Computed values

* interstitial H in a heterostructure of monoclinic HfO<sub>2</sub>(010) between Pt(111) electrodes, 1.7 Å from the electrode's outer plane at interface 1, 9.4×10¹³ per cm²: hybrid DFT (HSE06) (remark: one site in one model; run without spin) Bader electrons gained by the electrode from the defect -0.25, Bader effective charge of the H atom (negative = electrons gained) -0.26 e
* non-crystalline AlOF, ligand transfer F* + AlCl(CH3)2 → Cl* + AlF(CH3)2, which hands Cl to a top Al atom (originally bonded to 4 F and 2 O), 1.39 nm² cell: RPBE//r2SCAN+rVV10 (remark: not checked against measurements; one site of one small amorphous model; the starting site has a lower form) energy of adsorption before the reaction step (negative if bound) -0.41 eV, reaction energy at infinite separation of both reactants and products 0.50 eV, reaction energy to the adsorbed products, referenced to the separated reactants, excluding desorption -0.29 eV, energy change on desorption of the gaseous product 0.80 eV, ΔE (separated reactants → separated products, most stable surface structure found) 0.22 eV
* Al–CH<sub>3</sub>CH(CH<sub>2</sub>)CH<sub>3</sub> bond scission in Al(CH<sub>3</sub>CH(CH<sub>2</sub>)CH<sub>3</sub>)2I* yielding Al(CH<sub>3</sub>CH(CH<sub>2</sub>)CH<sub>3</sub>)I* and CH<sub>3</sub>CH(CH<sub>2</sub>)CH<sub>3</sub>* on the Al/Sc-terminated Al<sub>3</sub>Sc(111) slab: r2SCAN+rVV10//rev-vdW-DF2 (remark: the same calculation in rev-vdW-DF2 missed its lab check) apparent activation energy relative to the gas-phase reactant -1.39 eV
* amorphous gallium zinc oxide with an atomic Ga:Zn ratio of 5:1, O atom (bonded to 3 Ga and 1 Zn; to 3 Ga without the defect; 3.72 Å from the defect) at an O vacancy (charge +2; the missing O was bonded to 3 Ga; nearest metals Ga at 2.3 Å, Ga at 2.3 Å, Ga at 2.6 Å, Ga at 2.8 Å and Ga at 3.5 Å): HSE06 on r2SCAN geometries (remark: such values missed their lab check; a learned potential made the glass) ¹⁷O C_Q -3.23 MHz
* amorphous indium zinc oxide with an atomic In:Zn ratio of 1:1, hydroxyl's H at interstitial H (charge +1): DFT (r2SCAN) (remark: such values missed their lab check, which had only other elements; a learned potential made the glass; some sites aren't minima in HSE06; most sites include a lasting rearrangement of the glass) magnitude of the ²H NQCC C_Q, 3-site average for O–H groups bound through O to 1 In and 2 Zn 0.254 MHz, size of the quadrupole coupling C_Q of ²H (mean over the 3 sites where its O is bonded to 3 Zn) 0.192 MHz
* structurally rearranged, initially clean (001) face of monoclinic HfO<sub>2</sub> with 2.8 oxygen atoms per square nanometer each replaced by 2 Cl, reaction O(surface) + 2 HCl(g) → 2 Cl(surface) + H2O(g), 1.05 nm² cell: rev-vdW-DF2//r2SCAN+rVV10 (remark: not checked against measurements; a rebuilt layer, which a real surface needn't reach) mean ΔE<sub>rxn</sub> from zero up to this coverage -1.73 eV, incremental reaction energy, averaged from 0.9 per nm² up to this coverage -1.24 eV
* *MoOI<sub>2</sub> → *MoI<sub>2</sub> + *O over Mo(110): harmonic transition-state theory on r2SCAN+rVV10//rev-vdW-DF2 (remark: the same calculation in rev-vdW-DF2 missed its lab check on barriers; a bond is so stretched that an adsorbate may be little more than its pieces; the saddle has no imaginary mode on a rigid slab) log10(k<sub>rev</sub>/s⁻¹) at 300 °C, per site at unit coverages 6.5
* bare W(110), reaction TaCl5 → TaCl4* + Cl* (dissociative adsorption), 1.13 nm² cell: r2SCAN+rVV10 (remark: this method missed its lab check on barriers; no saddle was found) activation barrier relative to the start of the reaction pathway 0.00 eV
* HfCl4 adsorbed on amorphous SiO2 with 2.1 OSiMe3 and 2.1 OH per nm², coverage 0.69 per nm², intact: r2SCAN+rVV10 (remark: distant slab atoms move, so it may depend on the cell's size; one small patch, and a learned potential made the glass; the surface is metastable, as it has a lower form) Bader charge on the adsorbate (net, positive for electron loss) -0.09 e, vacuum-level change caused by the adsorbate 0.70 eV
* gaseous Ni(OAc)2, name: bis(acetato)nickel: ωB97M-V//ωB97X-D3(BJ) (remark: not checked against measurements) vertical detachment energy of the anion 2.01 eV
* molybdenum disilicide (I4/mmm), vacancy-mediated migration of Au, on Si's site, paired with a vacancy of Si: DFT (r2SCAN) (remark: this method missed its lab check; may not be converged with the cell's size) Q at fixed vacancy concentration 0.95 eV
* hafnium silicate (I4<sub>1</sub>/amd), N on the O site (N<sub>O</sub>), charge +3, spin 1, about C1 symmetry, nucleus: O with 1 Si at 1.63 Å and 2 Hf at 2.15 to 2.22 Å, 2.92 Å from the atom with the most spin: hybrid DFT (HSE06) (remark: this charge is never the stable one; a lower, rearranged state exists) spin-up minus spin-down p occupation in the atom's PAW sphere 0.012 electrons
* gallium nitride, F interstitial defect (F<sub>i</sub>), charge 0, spin 1/2, about Cs symmetry, nucleus: Ga with 1 F at 1.87 Å and 3 N at 1.90 to 1.92 Å, 3.03 Å from the atom with the most spin: hybrid DFT (HSE06) (remark: this charge is never the stable one; the isotropic part lacks core polarization) Fermi contact term for ⁶⁹Ga -5.41 MHz, axial hyperfine coupling constant b of ⁶⁹Ga (with A∥ = a + 2b) 0.23 MHz
* gas-phase dissociation 1-C4H8⁺ → CH3CHCHCH2⁺ + H, parent molecule: 1-butene: ωB97M-V//ωB97X-D3(BJ) (remark: not checked against measurements) reaction energy for dissociation at 0 K 1.57 eV
* elementary step AlI<sub>2</sub>* + * → AlI* + I* on Al<sub>3</sub>Ta(110) with Al termination: harmonic transition-state theory on rev-vdW-DF2 (remark: this method missed its lab check on barriers; the surface itself rearranges) log10(k<sub>rev</sub>/s⁻¹) at 300 °C, per site at unit coverages 12.8
* rhodium aluminide (Pm-3m), O bound to the Al vacancy, O next to 4 Al and 1 Rh, one Rh atom moved from its own site to a site of Al: RPBE on rescaled r2SCAN geometries (remark: not checked against measurements) ZPE-uncorrected E<sub>bind</sub>(O_i–vacancy) with attraction taken as positive 0.18 eV, O–vacancy binding energy (relative to interstitial O, positive for attraction, with r2SCAN ZPE correction) 0.19 eV